Q: What does WC give for TaWS2Se2 [P-6m2] (remark: doubtful)?
A: The density of states within about 0.4 eV of the Fermi level is 0.383 states/eV per atom.